{"formula": "Li5NCl2", "sg": "Immm, No. 71", "xc": "PBEsol+D3(BJ)", "average electron effective mass [m_e]": 0.42}
{"formula": "epsilon-TeI4", "case": "+1.5% uniaxial strain along [001]", "xc": "r2SCAN+D3(BJ)", "average electron effective mass [m_e]": 1.13}
{"formula": "2H-GaP", "case": "+3% shear strain between [1-100] and [0001]", "xc": "GLLB-SC", "remark": "doubtful", "average electron effective mass [m_e]": 0.19, "experiment": "unstrained GaP (F-43m): electron mass 0.34 m_e (minimum on [100] axis, liquid-helium temperature)"}
{"formula": "Y3Ta2N5O2", "sg": "I4/mmm, No. 139", "case": "on the lattice of La3Ta2N5O2", "xc": "EV93", "average electron effective mass [m_e]": 0.18}
{"formula": "Mg2AgGaTe3Se", "sg": "Cm, No. 8", "xc": "LDA", "average electron effective mass [m_e]": 0.11}
{"formula": "KCN5O2", "sg": "Cc", "xc": "r2SCAN", "remark": "doubtful", "average electron effective mass [m_e]": 5.36}
{"formula": "TiO2", "sg": "P63/mmc, No. 194", "xc": "LDA+U", "average electron effective mass [m_e]": 1.12, "experiment": "TiO2 (anatase, I41/amd): electron mass 1 m_e (smallest effective mass, slightly oxygen-deficient)"}
{"formula": "PbZn5Se6", "sg": "P3m1, No. 156", "case": "on the lattice of PbZn5S6", "xc": "PBEsol", "remark": "doubtful: the gap is so narrow that the bands may be inverted", "average electron effective mass [m_e]": 0.60}
{"formula": "YHCl2", "sg": "P63/mmc, No. 194", "xc": "LDA (VWN)", "average electron effective mass [m_e]": 0.74}
{"formula": "Hf3ZrO8", "sg": "I-42m, No. 121", "xc": "vdW-DF-cx", "average electron effective mass [m_e]": 0.86}
{"formula": "C6H12N2PdS4", "sg": "P-1", "case": "at 1.5 GPa", "xc": "EV93", "remark": "doubtful", "average electron effective mass [m_e]": 1.67}
{"formula": "MgPtF6", "sg": "P-31c, No. 163", "xc": "PBEsol", "remark": "doubtful", "average electron effective mass [m_e]": 2.25}
{"formula": "CdPb5S2Se4", "sg": "P1, No. 1", "case": "on the lattice of CdHg5S2Se4", "xc": "r2SCAN", "remark": "doubtful", "average electron effective mass [m_e]": 0.37}
{"formula": "La2SnBr2", "sg": "R-3m, No. 166", "xc": "r2SCAN+D3(BJ)", "average electron effective mass [m_e]": 0.39}
{"formula": "RbCrSe2O8", "sg": "P-3", "xc": "r2SCAN", "remark": "doubtful", "average electron effective mass [m_e]": 3.52}
{"formula": "LiBeP", "sg": "P63/mmc, No. 194", "xc": "PBEsol", "average electron effective mass [m_e]": 0.27}